DFT results

Q: What does ωB97M-V/SMD//B3LYP-D4 give for B-O bond cleavage in B(OH)<sub>2</sub>-OSi(OH)<sub>3</sub> (a borosilicate glass cluster model) by F⁻ in aqueous solution (1 M etchant, no further explicit water, associative path) (remark: this method missed its lab check; with so few waters the barrier may be far off)?
A: The gas-phase electronic part of the Gibbs energy barrier at 25 °C is 111.8 kJ/mol, the continuum solvation part of the Gibbs energy barrier at 25 °C is -27.1 kJ/mol, the zero-point part of the Gibbs energy barrier at 25 °C is -1.4 kJ/mol, the thermal enthalpy part of the Gibbs energy barrier at 25 °C is -0.1 kJ/mol and the entropic (-TΔS) part of the Gibbs energy barrier at 25 °C is -0.8 kJ/mol.

Q: What does ωB97M-V/SMD//B3LYP-D4 give for Si-Si bond oxidation in an aqueous medium with HO<sub>2</sub>⁻ as the oxidant (silicon represented by a SiH(SiH<sub>3</sub>)<sub>2</sub>-SiH<sub>3</sub> cluster) (1 further explicit water, etchant at 1 mol/L, multistep oxidation) (remark: this method missed its lab check; with so few waters the barrier may be far off)?
A: The gas-phase electronic part of the Gibbs energy barrier at 25 °C is -159.3 kJ/mol, the continuum solvation part of the Gibbs energy barrier at 25 °C is 138.8 kJ/mol, the zero-point part of the Gibbs energy barrier at 25 °C is 3.4 kJ/mol, the thermal enthalpy part of the Gibbs energy barrier at 25 °C is 0.8 kJ/mol and the entropic (-TΔS) part of the Gibbs energy barrier at 25 °C is 45.9 kJ/mol.